Computed values

cubic lanthanum ferrite (under 5 GPa pressure) was studied in PW91, where its density of states within about 0.2 eV of the Fermi level equals 0.504 states/eV per atom and its spin polarisation near the Fermi level equals -64.49 %.
Within DFT (PBE), the strontium niobium zirconium oxide Sr$_2$NbZrO$_6$ in P4/mmm (under 15 GPa pressure) is found to have a density of states within about 0.2 eV of the Fermi level of 0.191 states/eV per atom.
the tungsten gallium boride WGa$_2$B$_2$ in Imm2 ((100) plane strained biaxially by -2.4%) was studied in DFT (r2SCAN) (remark: doubtful), where its density of states within about 0.2 eV of the Fermi level equals 0.047 states/eV per atom.
Experiment gives TiSi (Pnma) a Young's modulus of 214.84 GPa. Within DFT (PBEsol), FeB-type titanium monosilicide is found to have a density of states within about 0.2 eV of the Fermi level of 0.299 states/eV per atom, a shear modulus (Hill average) of 106.0 GPa, a Young's modulus (Hill average) of 259.2 GPa, a Poisson's ratio (Hill average) of 0.223, a longitudinal speed of sound in a polycrystal of 8.268 km/s and a transverse speed of sound in a polycrystal of 4.938 km/s.
Within PW91, MnP-type nickel germanide (+1.6% [100] uniaxial strain) is found to have a density of states within about 0.2 eV of the Fermi level of 0.270 states/eV per atom.
the platinum nickel sulfide Pt$_3$NiS$_4$ in R3m was studied in DFT (PBE), where its density of states within about 0.2 eV of the Fermi level equals 0.575 states/eV per atom.
Ti$_2$NiCN$_2$ in P3m1 was studied in DFT (PBE), where its density of states within about 0.2 eV of the Fermi level equals 0.413 states/eV per atom.
CoPtSi2 in P21 was studied in DFT (PBE), where its density of states within about 0.2 eV of the Fermi level equals 0.399 states/eV per atom.